Zn4Ga5Al2 (#12) was studied in PBEsol, where its mean density of states in a window of roughly ±0.4 eV centred on EF equals 0.345 states/eV per atom.
YPdSn (#157) was studied in optB88-vdW, where its mean density of states in a window of roughly ±0.4 eV centred on EF equals 0.420 states/eV per atom.
Within PBEsol, a neutral F vacancy (next to 2 Ag) in AgBi2F8 (C2/m) (33-atom cell) is found to have a mean density of states in a window of roughly ±0.4 eV centred on EF of 0.167 states/eV per atom.
Within r2SCAN+SOC, a neutral calcium-on-palladium antisite (site 2 of 3) in Ca2Pd4InSb3 (#115) (30-atom cell) is found to have a mean density of states in a window of roughly ±0.4 eV centred on EF of 0.418 states/eV per atom.
Zr3GeN (#63) was studied in r2SCAN+D3(BJ)-ATM, where its mean density of states in a window of roughly ±0.4 eV centred on EF equals 0.425 states/eV per atom.
Within PBEsol, a neutral aluminum-on-silver antisite in IrAgCu2Al4 (#156) (32-atom cell) is found to have a mean density of states in a window of roughly ±0.4 eV centred on EF of 0.244 states/eV per atom.
Within MS-B86bl, a neutral O interstitial in Y2SbTe (R-3m) (28-atom cell) is found to have a mean density of states in a window of roughly ±0.4 eV centred on EF of 0.326 states/eV per atom.
Strontium incorporated on the yttrium sublattice in YMnNi4 (#216) (1 in 4) was studied in HSE06, where its mean density of states in a window of roughly ±0.4 eV centred on EF equals 0.402 states/eV per atom, its spin polarisation near the Fermi level equals -46.12 %, its total spin moment per cell equals 23.85 Bohr magnetons and its largest atomic spin magnetic moment equals 4.420 Bohr magnetons.